Computed values

LDA run on CaCdSn [#189] finished: volume per atom = 25 Å³/atom
PET-OMat-S (machine-learned potential) run on WMo [#65], -2% biaxial strain in the (010) plane finished: volume per atom = 16 Å³/atom
r2SCAN run on Ti2NbPt [Fm-3m] finished: bulk modulus B0 = 182 GPa
GFN1-xTB (tight binding) run on WMo₃S₈ [#25], +2.4% biaxial strain in the (001) plane (remark: doubtful: it relaxed to a cell whose proportions differ from the given one's by over 8%) finished: harmonic average of the effective mass of holes over crystal directions = 1.097 m0, energy relative to the unstrained structure = 7.221 meV/atom, mean in-plane stress σ∥ (positive = tensile) = 2.565 GPa
PBE run on GeBi₂S₂Te₂ [#44] finished: E_form = -0.1 eV atom⁻¹
r2SCAN run on β-titanium finished: D_calc = 4.615 g/cc, average nearest-neighbor distance = 2.818 angstrom, a = 3.254 angstrom, minimum Ti–neighbor distance d_min = 2.818 angstrom; vs measured: density = 4.32 g/cm³ (β, bcc, high-temperature phase, actual measurement temperature unclear), a = 3.33 Å (β (bcc))
PBEsol run on A-type lanthanum sesquioxide, -0.75% uniaxial strain along [1-100] finished: mean transverse strain ε_trans = 0.329 %
PBE run on TiIrCo2Si4 [Pm], at 16 GPa finished: density of states N(E) averaged over approximately EF ± 0.2 eV = 0.653 states/eV per atom
r2SCAN run on Ga7Te10 [R32], at 2 GPa finished: harmonic average of the effective mass of holes over crystal directions = 1.581 m0
PBE run on ZnCd₃O₄ [#215], +2.25% uniaxial strain along [001] finished: volume per atom = 16 Å³/atom
PBE run on In₂GaAlN₄ [#8] finished: a = 12.36 angstrom, b-axis length = 3.361 angstrom, unit-cell parameter c = 5.865 angstrom, D_calc = 5.886 g/cc, average nearest-neighbor distance = 1.989 angstrom, lattice angle β of the conventional cell = 117.7 degrees
PET-MAD-S 1.6 (machine-learned potential) run on HfZr₃S₈ [#121] finished: volume per atom = 21 Å³/atom
SevenNet-l3i5 (machine-learned potential) run on Mn6AlIn [Pm-3] finished: polycrystalline longitudinal sound velocity = 5.091 km/s, transverse sound velocity vt of the polycrystalline aggregate = 2.677 km/s, elastic-constant Debye temperature TD = 383.9 K
LDA run on Hg₃CdS₂Te₂ [#123], at 3 GPa finished: density of states N(E) averaged over approximately EF ± 0.2 eV = 0.402 states/eV per atom
PBE run on PtNi3Si4 [Pm], -0.5% biaxial strain in the (100) plane finished: a = 5.301 angstrom, b-axis length = 3.415 angstrom, unit-cell parameter c = 5.725 angstrom, D_calc = 7.746 g/cc, average nearest-neighbor distance = 2.319 angstrom, minimum first-shell distance around Ni = 2.260 angstrom
PET-OMat-S (machine-learned potential) run on VNbO₄ [#65], +1.5% biaxial strain in the (001) plane finished: volume per atom = 12 Å³/atom